- rhombohedral HfGeN₂ (R3m): r2SCAN+rVV10 total magnetic moment per atom 0.00 μB per atom
- Y3Zr7Si6 (Pm): DFT (r2SCAN) total magnetic moment per atom 0.00 μB per atom
- cubic TiMo₃ (Pm-3n): DFT (r2SCAN) total magnetic moment per atom 0.00 μB per atom
- CsCl-type MgRh: DFT-PBEsol total magnetic moment per atom 0.00 μB per atom
- cubic TbCu₄In (F-43m): DFT (r2SCAN) (remark: 4f moments left out) total magnetic moment per atom 0.00 μB per atom
- cubic PrP (Fm-3m): DFT-PBEsol (remark: 4f moments left out) total magnetic moment per atom 0.00 μB per atom
- rhombohedral HgTiO₃ (R-3c): r2SCAN+rVV10 total magnetic moment per atom 0.00 μB per atom
- tetragonal ThCuSb₂ (P4/nmm): DFT-PBEsol total magnetic moment per atom 0.00 μB per atom
- AgAlSeS (I212121): r2SCAN+D4 total magnetic moment per atom 0.00 μB per atom
- rhombohedral Y₂PBr₂ (R-3m): vdW-DF3-opt2 total magnetic moment per atom 0.00 μB per atom
- triclinic LuPS₄ (P-1): r2SCAN+rVV10 total magnetic moment per atom 0.00 μB per atom
- ZnInGaO4 (R3m): DFT (r2SCAN) total magnetic moment per atom 0.00 μB per atom
- monoclinic NaErMgCl₆ (C2): r2SCAN+rVV10 (remark: 4f moments left out) total magnetic moment per atom 0.00 μB per atom
- tetragonal PrIrGe (P4/nmm): DFT (r2SCAN) (remark: 4f moments left out) total magnetic moment per atom 0.00 μB per atom
- Co2P (Pnma): DFT (r2SCAN) total magnetic moment per atom 0.00 μB per atom
- BaCu5S4 (Cm): DFT (r2SCAN) total magnetic moment per atom 0.00 μB per atom
- BaPd (Cmcm): r2SCAN+rVV10 total magnetic moment per atom 0.00 μB per atom
- orthorhombic KAgCa₂Br₆ (Cmc2₁): r2SCAN+rVV10 total magnetic moment per atom 0.00 μB per atom
- orthorhombic SrCaZnF₆ (Cmc2₁): DFT (r2SCAN) total magnetic moment per atom 0.00 μB per atom
- ThTeF2 (Cmcm): r2SCAN+D4 total magnetic moment per atom 0.00 μB per atom
- Sr2ClF3 (P-3m1): DFT (r2SCAN) total magnetic moment per atom 0.00 μB per atom
- cubic Pt₂ZrSn (Fm-3m): DFT (r2SCAN) total magnetic moment per atom 0.00 μB per atom
- perovskite KTaO₃: DFT (r2SCAN) total magnetic moment per atom 0.00 μB per atom
- trigonal Li₂PbCl₆ (P312): r2SCAN+rVV10 total magnetic moment per atom 0.00 μB per atom